First-principles data

crystal; space group; system; functional; remark; result
LaYO2Se; P21/m; -; r2SCAN; -; specific heat c_v at 298 K 0.319 J/g·K
LaMg3Sb3; #148; mobile electrons; r²SCAN with spin–orbit coupling; The undoped crystal's own electrons and holes change the coefficient by 10 μV/K or more up to 10¹⁸ per cm³ at 900 K, and the second set's often at heavier doping and lower temperature too. Those values hang on the gap, and on giving electrons and holes the same relaxation time. r2SCAN usually makes a gap too narrow. HSE06 gives these bands a gap of 0.97 eV; "S (900 K, doping 1e+18 cm⁻³) -427 μV K⁻¹; S (900 K, doping 1e+19 cm⁻³) -517 μV K⁻¹; S (900 K, doping 1e+20 cm⁻³) -324 μV K⁻¹; S (900 K, doping 1e+21 cm⁻³) -131 μV K⁻¹"
Al2Si2O7; #12; -; r2SCAN; without LO-TO splitting; highest optical phonon frequency at Γ 1275 cm⁻¹
Li8PbO6; R-3; holes; r²SCAN with spin–orbit coupling; -; "S (600 K, doping 1e+18 cm⁻³) 850 μV K⁻¹; S (600 K, doping 1e+19 cm⁻³) 652 μV K⁻¹; S (600 K, doping 1e+20 cm⁻³) 453 μV K⁻¹; S (600 K, doping 1e+21 cm⁻³) 257 μV K⁻¹"